Computed values

r2SCAN run on CuTl₂PS₂ (I-4m2, No. 119) finished: formation enthalpy = -0.16 eV/atom
optB88-vdW run on BaMoF6 (R-3) finished: density of states N(E) averaged over approximately EF ± 0.2 eV = 0.985 states/eV per atom, DOS spin polarization near EF = 100 %, max. atomic spin moment ms = 1.707 μ_B
r2SCAN+D3(BJ)-ATM run on ZrNbCSi (P-3m1, No. 164) finished: volume per atom = 14.9 Å3/atom
PBEsol run on YNbO4 (I41/amd) finished: directionally averaged hole effective mass (harmonic mean) = 1.493 m₀, Hill shear modulus = 42.60 GPa, Young's modulus (Voigt–Reuss–Hill average) = 115.7 GPa, relative total energy (I41/a phase taken as zero) = 114.5 meV atom⁻¹, Poisson's ratio (Hill) = 0.358
rVV10 run on MgAuPtAl (F-43m) finished: volume per atom = 16.3 Å3/atom
HSE06 run on Cd₂OSe (Pnma, No. 62) finished: calculated minimum direct band gap = 0.406 eV
WC run on VFeIrPt (Pmmm, No. 47) (remark: doubtful) finished: net magnetization = 0.37 μB per atom
LDA run on NaLi₂TaSSe₃ (Cm, No. 8) (remark: doubtful) finished: directionally averaged hole effective mass (harmonic mean) = 2.244 m₀